DFT results

At the r2SCAN meta-GGA level, an ordered alloy with C on 1 of 16 Si sites in Si (Fd-3m) (neutral Si15C cell of symmetry F-43m) (remark: good to about 1 Å³) shows a volume change per C atom (from the pure host) of -22.2 Å³.